Calculated properties

r²SCAN+rVV10 gives C₁₇H₁₄O₇ [P-1] a mean Bader basin volume (C) of 9.0 Å³, a mean Bader basin volume (H) of 5.5 Å³ and a mean Bader basin volume (O) of 15.2 Å³.

DFT (r2SCAN) gives Bi2(AsO5)(OH) [Cm] a mean Bader basin volume (Bi) of 18.9 Å³, a mean Bader basin volume (H) of 2.1 Å³, a mean Bader basin volume (As) of 6.6 Å³ and a mean Bader basin volume (O) of 13.5 Å³.